Simulation summary

- magnesium zinc oxide (Mg4ZnO5) in Cmcm, no. 63: r²SCAN theoretical density 3.65 g/cm^3, ΔE vs. competing phases 63 meV/atom, cohesion energy 4.90 eV per atom
- AlSeF7 in P-1, no. 2: rev-vdW-DF2 theoretical density 3.00 g/cm^3, ΔE vs. competing phases 23 meV/atom
- As23Se2S24Br23 in P1, no. 1, spin polarization neglected: HSE06+D3 theoretical density 4.26 g/cm^3
- erbium gold antimonide (Er3Au3Sb4) in I-43d, no. 220: r²SCAN theoretical density 11.05 g/cm^3, ΔE vs. competing phases -43 meV/atom
- NaSr6O6F in P1, no. 1: PBEsol theoretical density 4.75 g/cm^3
- rubidium indium rhenium oxide (Rb2In3Re5O20) in C2, no. 5: r²SCAN theoretical density 5.39 g/cm^3, ΔE vs. competing phases 116 meV/atom, cohesion energy 5.21 eV per atom
- barium lanthanum oxide (BaLaO) in P4/nmm, no. 129: r²SCAN theoretical density 4.14 g/cm^3, cohesion energy 4.96 eV per atom, electronic density of states at the Fermi level N(EF) 0.60 per eV per atom
- MnCo2NiAl4 in R-3m: r²SCAN theoretical density 5.77 g/cm^3, ΔE vs. competing phases 58 meV/atom, cohesion energy 4.43 eV per atom, electronic density of states at the Fermi level N(EF) 0.26 per eV per atom
- Ba2Mg17 in R-3m: r²SCAN theoretical density 2.26 g/cm^3, ΔE vs. competing phases -7 meV/atom, cohesion energy 1.81 eV per atom, electronic density of states at the Fermi level N(EF) 0.51 per eV per atom
- HfCo5 in F-43m: r²SCAN theoretical density 10.49 g/cm^3, ΔE vs. competing phases 45 meV/atom, cohesion energy 5.12 eV per atom, electronic density of states at the Fermi level N(EF) 0.97 per eV per atom
- Y6ThIr6 intermetallic in I4mm, no. 107: r²SCAN theoretical density 11.33 g/cm^3, ΔE vs. competing phases 97 meV/atom, cohesion energy 6.45 eV per atom, electronic density of states at the Fermi level N(EF) 0.45 per eV per atom
- lithium strontium boride (Li2SrB13) in Cmmm, no. 65: r²SCAN theoretical density 2.67 g/cm^3, ΔE vs. competing phases 48 meV/atom, cohesion energy 5.66 eV per atom
- vanadium dioxide fluoride in Cc, no. 9: r²SCAN theoretical density 3.49 g/cm^3, ΔE vs. competing phases 54 meV/atom, cohesion energy 5.40 eV per atom
- sodium palladium silicide (NaPdSi) in P4/nmm, no. 129: r²SCAN theoretical density 4.36 g/cm^3, ΔE vs. competing phases 53 meV/atom, cohesion energy 3.67 eV per atom, electronic density of states at the Fermi level N(EF) 0.28 per eV per atom
- orthorhombic perovskite scandium orthoaluminate: SCAN theoretical density 4.32 g/cm^3; vs experimental value: density = 4.28 g/cm³ (perovskite)
- rhenium boride (Re2B3) in P63/mmc, no. 194: PBEsol theoretical density 14.04 g/cm^3, ΔE vs. competing phases 15 meV/atom, electronic density of states at the Fermi level N(EF) 0.31 per eV per atom
- germanium oxide in P2/m, no. 10: r²SCAN theoretical density 5.96 g/cm^3, ΔE vs. competing phases 37 meV/atom, cohesion energy 4.97 eV per atom; vs experimental value: GeO2 (amorphous): density = 3.64 g/cm³; GeO2 (rutile, P42/mnm): cohesive energy = 340.9 kcal/mol
- HfTa2Nb2W12Os2 in R-3m, no. 166: r²SCAN theoretical density 17.77 g/cm^3, ΔE vs. competing phases 18 meV/atom, cohesion energy 7.91 eV per atom, electronic density of states at the Fermi level N(EF) 0.31 per eV per atom
- Ba2Al9 intermetallic in Cmcm, no. 63: r²SCAN theoretical density 3.40 g/cm^3, ΔE vs. competing phases 26 meV/atom, cohesion energy 3.54 eV per atom, electronic density of states at the Fermi level N(EF) 0.30 per eV per atom
- SrPb2NdGaTi3O12 in P1, no. 1: r²SCAN theoretical density 6.82 g/cm^3, ΔE vs. competing phases 23 meV/atom
- TaN2H2 in R-3m, no. 166: vdW-DF-cx theoretical density 8.16 g/cm^3, ΔE vs. competing phases 179 meV/atom, electronic density of states at the Fermi level N(EF) 0.30 per eV per atom
- Na2Zr6O6N3 in P-31m, no. 162: r²SCAN theoretical density 5.50 g/cm^3, ΔE vs. competing phases 77 meV/atom, cohesion energy 6.59 eV per atom, electronic density of states at the Fermi level N(EF) 0.21 per eV per atom
- Li4Ba6Sr6Ag2Sc6Hf3O24Te6 in Immm: r²SCAN theoretical density 5.97 g/cm^3, ΔE vs. competing phases 39 meV/atom, cohesion energy 5.79 eV per atom
- Ba16Sr7HgU8O48 in I4/mmm, no. 139: HSE06 theoretical density 6.72 g/cm^3, ΔE vs. competing phases 80 meV/atom
- KTl2In3Se6 in C2/m: r²SCAN+rVV10 theoretical density 6.56 g/cm^3, ΔE vs. competing phases 22 meV/atom, cohesion energy 3.27 eV per atom
- Bi13Se2 in P-3m1: r²SCAN+rVV10 theoretical density 9.42 g/cm^3, cohesion energy 2.65 eV per atom, electronic density of states at the Fermi level N(EF) 0.246 per eV per atom
- Si3O5 in P1, no. 1: r²SCAN+U theoretical density 2.61 g/cm^3
- KBa2PCl2 in P63mc, no. 186: r²SCAN+rVV10 theoretical density 3.41 g/cm^3, ΔE vs. competing phases 20 meV/atom, cohesion energy 4.00 eV per atom
- copper indium selenide in P2/m, no. 10: r²SCAN+rVV10 theoretical density 5.85 g/cm^3, ΔE vs. competing phases 91 meV/atom, cohesion energy 3.49 eV per atom; vs experimental value: CuInSe2 (I-42d): cohesive energy = 3.239 eV per atom (heat of atomization); CuInSe2 (chalcopyrite, I-42d): density = 5.77 g/cm³
- (NH4)3Ti4O6F7 in C2, no. 5: r²SCAN+rVV10 theoretical density 3.12 g/cm^3, ΔE vs. competing phases 107 meV/atom, cohesion energy 4.65 eV per atom
- NaLuP2S6 in C2, no. 5: r²SCAN+rVV10 theoretical density 3.26 g/cm^3, ΔE vs. competing phases 22 meV/atom, cohesion energy 4.15 eV per atom
- NiPb in P4/nmm: r²SCAN theoretical density 10.63 g/cm^3, ΔE vs. competing phases 47 meV/atom, cohesion energy 3.69 eV per atom, electronic density of states at the Fermi level N(EF) 0.84 per eV per atom